DFT results

r2SCAN with semicore states predicts that an O atom (bonded to 4 In at 2.09 to 2.32 Å) in amorphous-phase InGaZnO₄ (pristine, quenched model 8) (remark: such values missed their lab check; a learned potential made the glass) has a ¹⁷O quadrupolar coupling constant C_Q of -1.99 MHz.